First-principles data

## ordered In0.4Ga0.2Al0.4P (space group I-4m2)
TPSSh results
calculated VBM–CBM gap: 2.15 eV

## HfS2 (space group C2/m)
r²SCAN+rVV10 results
calculated VBM–CBM gap: 1.29 eV
expt.: HfS2 (phase not stated): band gap 1.96 eV (single crystal, 298 K, indirect, E perpendicular to c, optical transmission)

## GeS2 (space group Fdd2)
DFT-HSE06 results
calculated VBM–CBM gap: 3.65 eV
expt.: GeS2 (phase not stated): band gap 3.4 eV

## TaMoCo6 (space group P-6m2)
DFT-r2SCAN results
calculated VBM–CBM gap: 0.00 eV

## BaMgAu2Sn (space group F222)
DFT-r2SCAN results
calculated VBM–CBM gap: 0.00 eV

## V3MoO6 (space group R3)
DFT-HSE06 results
remark: doubtful
calculated VBM–CBM gap: 0.70 eV

## CdSe (space group Pmmn)
DFT-PBEsol results
calculated VBM–CBM gap: 0.62 eV
expt.: CdSe (phase not stated): band gap 1.74 eV (direct, approximate)

## BaSbH (space group R3m)
DFT-r2SCAN results
calculated VBM–CBM gap: 0.65 eV

## fluorite CeO2, biaxially strained by +0.5% in the (111) plane
PBEsol+D3(BJ) results
calculated VBM–CBM gap: 1.98 eV
expt.: unstrained CeO2 (Fm-3m): band gap 3.2 eV (approximate value)

## SnClBr3 (space group Cc)
DFT-PBEsol results
calculated VBM–CBM gap: 1.41 eV

## BaBi2Al2O7 (space group R32), +1.5% biaxial strain in the (0001) plane, other dimensions held
DFT-HSE06 results
calculated VBM–CBM gap: 4.71 eV

## AgHfNbO5 (space group C2/c)
GW (G0W0@r²SCAN) results
calculated VBM–CBM gap: 3.98 eV